Computed values

CoNiCuAl (P4mm), on the lattice of IrNiCuAl; PBEsol; mean distance to the nearest neighbour: 2.486 Å; mean distance from the Co site to its 14 nearest neighbours: 2.667 Å
CsRbPb$_2$Br$_6$ (P4/mmm); SevenNet-0 (machine-learned potential); volume: 43.1 Å³ per atom
Sc$_4$YN$_5$ (I4/mmm); PBE; volume: 12.3 Å³ per atom
VOCl (vanadium oxymonochloride) (Pmmn); LAK; net magnetic moment: 0.67 μB per atom
tetragonal rutile vanadium(IV) oxide, +1.6% biaxial strain parallel to (001); WC; density of states within about 0.2 eV of the Fermi level: 0.502 states/eV per atom; spin polarisation near the Fermi level: 85.85 %; largest spin moment on one atom: 0.991 μB
PtAu (Pm$\bar{3}$m); PET-MAD-S 1.6 (machine-learned potential); volume: 16.6 Å³ per atom
ordered ZnTe$_{0.5}$S$_{0.5}$ (P$\bar{4}$m2); PET-OMat-S (machine-learned potential); lowest optical phonon at the zone centre (negative if imaginary): 63.19 cm⁻¹
AgInO (P4/mmm), external pressure of 2.5 GPa; PET-OMAD-S (machine-learned potential) (remark: doubtful: it relaxed to a cell whose proportions differ from the given one's by over 8%); lowest optical phonon at the zone centre (negative if imaginary): -198.8 cm⁻¹
ZnSiS$_3$, two-dimensional structure; LDA; density of states within about 0.2 eV of the Fermi level: 0.222 states/eV per atom
PbSi3C4 (Cm); PET-MAD-S 1.6 (machine-learned potential); formation energy: 0.33 eV per atom
ordered CdSe$_{0.5}$Te$_{0.5}$ (P3m1); bond-order (force field); lowest optical phonon at the zone centre (negative if imaginary): 55.91 cm⁻¹
Sr$_2$PbRuO$_6$ (I4/m); MACE-MPA-0 (machine-learned potential) (remark: without LO-TO splitting); highest zone-center phonon frequency: 470 cm⁻¹